Computed values

HSE06 run on AgRhIrO6 (space group P-31c, trigonal) finished: calculated band gap = 0.0 eV
r²SCAN run on Mg2Pt5Sn (space group Pbam) finished: field gradient Vzz (Mg) = -0.54 ×10²¹ V/m², field gradient's asymmetry (Mg) = 0.99, quadrupole coupling size (Mg) = 2.60 MHz, highest NQR line (Mg) = 0.689 MHz, field gradient Vzz (Sn) = 8.28 ×10²¹ V/m², field gradient's asymmetry (Sn) = 0.33
r2SCAN+rVV10 run on Rb2AcBiSe4 (space group P2/m, monoclinic) finished: nearest neighbours (Bi–Se) = 2.99 Å, nearest neighbours (Ac–Se) = 3.09 Å, nearest neighbours (Rb–Se) = 3.40 Å
r²SCAN run on BaMgZnGa (space group R3m, rhombohedral) finished: colour CIELAB (L*) = 77, colour CIELAB (a*) = 5, colour CIELAB (b*) = -2, colour CIELAB (C*) = 5
r²SCAN run on Ba3AuAl4 (space group Pmmn) finished: interband ε2 (0.5 eV) = 30, interband ε2 (0.75 eV) = 25, interband ε2 (1 eV) = 26, interband ε2 (1.25 eV) = 25, interband ε2 (1.5 eV) = 20, interband ε2 (2 eV) = 17
r²SCAN run on Ba9PdPt3 (space group P21/m) finished: states at the Fermi level = 0.65 per eV per atom
r²SCAN run on Pd8AlSi2 (space group C2/m, monoclinic) finished: unscreened plasma energy of free electrons = 4.97 eV, least unscreened plasma energy over polarisations = 4.42 eV, lowest plasmon = 16.77 eV, plasmonic quality −ε1/ε2 at 633 nm = 0.15, sunlight absorbed by an opaque piece = 38 %, daylight through a 10 nm film = 27 %
r²SCAN run on AgGaAl14 (space group Amm2, orthorhombic) finished: bulk modulus = 90 GPa
r2SCAN+rVV10 run on RaCa4Te5 (space group C2/m, monoclinic) finished: calculated least direct gap = 2.41 eV, calculated band gap with spin-orbit coupling = 1.63 eV
r2SCAN+rVV10 run on Ba4CaLa3Te8 (space group R-3m, rhombohedral) finished: quadrupole coupling size (La) = 5.35 MHz, highest NQR line (La) = 1.13 MHz
r²SCAN run on ScMg3Pt3 (space group Cmmm, orthorhombic) finished: calculated band gap with spin-orbit coupling = 0.00 eV
r²SCAN run on NiIr2Ga3 (space group P4/mmm) finished: energy of formation = -0.4 eV/atom